DFT results

Task: estimate the DFT-r2SCAN result for Rh2InGe (Pmmn).
Answer: lightness in the CIE L*a*b* color space 78, CIELAB red-green coordinate a* -1, color parameter b* 6 and CIE 1976 a,b chroma 7